Computed values

DFT (PBEsol) gives rhombohedral LiMg2Cd3O8 (space group R3m) (in the LiMg2Mn3O8 lattice) an electronic DOS in a window of about ±0.4 eV centered on the Fermi energy of 0.675 states/eV per atom.
PBE+D3(BJ) predicts that hexagonal NbMo2ReS8 (space group P-6m2) ((0001) biaxial strain, ε_∥ = -1.5%, ε_⊥ = 0) has an electronic DOS in a window of about ±0.4 eV centered on the Fermi energy of 0.399 states/eV per atom, a spin polarization P close to the Fermi level of 10.10 %, a maximum local spin moment of 0.385 Bohr magnetons, an elastic strain energy of 6.157 meV atom⁻¹ and a mean in-plane stress σ_∥ (positive = tensile) of -3.393 GPa.
rev-vdW-DF2 predicts that WNb2ReS8 (space group Pmm2) has an electronic DOS in a window of about ±0.4 eV centered on the Fermi energy of 0.282 states/eV per atom.
DFT (PBE) gives tetragonal TiVNbCo9 (space group P4mm) an electronic DOS in a window of about ±0.4 eV centered on the Fermi energy of 1.167 states/eV per atom.
DFT (PBEsol) gives trigonal Ti2O3 (space group P-31c) an electronic DOS in a window of about ±0.4 eV centered on the Fermi energy of 0.660 states/eV per atom, a spin polarization P close to the Fermi level of 1.47 % and a maximum local spin moment of 0.046 Bohr magnetons.
DFT (r2SCAN) gives monoclinic Ta2W3CrC6 (space group Cm) (remark: doubtful) an electronic DOS in a window of about ±0.4 eV centered on the Fermi energy of 0.438 states/eV per atom.
MS2 predicts that orthorhombic HfSi (space group Cmmm) (input structure: Cmmm, No. 65) has an electronic DOS in a window of about ±0.4 eV centered on the Fermi energy of 0.493 states/eV per atom.
r2SCAN+D3(BJ) predicts that Au3AlGa2S3Se3 (space group Cm) has an electronic DOS in a window of about ±0.4 eV centered on the Fermi energy of 0.204 states/eV per atom.